Calculated properties

crystal, case, method, remark, result
adsorbed SiH₂ on amorphous HfO₂ at an OH coverage of 6.7 groups per nm², "coverage 0.84 per nm², intact", r2SCAN+rVV10, "not checked against measurements; one small patch, and a learned potential made the glass; at best metastable, as a reacted form is lower in r2SCAN+rVV10; a bond of the surface opens", "adsorption energy, defined as E(adsorbate/surface) − E(surface) − E(free adsorbate) -0.96 eV"
dichloro(tetramethylethylenediamine)cobalt adsorbed on bare Cu(111), "coverage 1.14 per nm², intact", rev-vdW-DF2, "the same calculation in r2SCAN+rVV10 missed its lab check; partly dissociated, with a bond stretched by over 18%; at best metastable, as a reacted form is lower in r2SCAN+rVV10", "adsorption energy, defined as E(adsorbate/surface) − E(surface) − E(free adsorbate) -1.68 eV"
"Cl₂ adsorbate on the (110) face of chlorinated rutile TiO₂, 2.6 terminal Cl/nm² and 2.6 bridging Cl/nm²", "coverage 0.87 per nm², intact", RPBE-D3//r2SCAN+rVV10, not checked against measurements; depends on the slab's thickness, "adsorption energy, defined as E(adsorbate/surface) − E(surface) − E(free adsorbate) -0.48 eV"
Al(C2H5)I2 adsorbed on Al/Sc-terminated Al3Sc(111), -, RPBE//rev-vdW-DF2, "the same calculation in rev-vdW-DF2 missed its lab check; some starts fell apart, so it may be short-lived", "energy of adsorption (negative = exothermic) -1.10 eV; E_f (vs. Al(s), CH₄(g), HI(g), H₂(g)) -1.42 eV"